First-principles data

formula; functional; remark; AF thermal conductivity at 300 K [W/m·K]; D_th at 300 K [mm²/s]
amorphous 50Ta₂O₅·26Bi₂O₃·24Nb₂O₅; r2SCAN+rVV10; "a learned potential made the glass; this method failed its lab check; its conductivities tend to be low"; 0.605; 0.286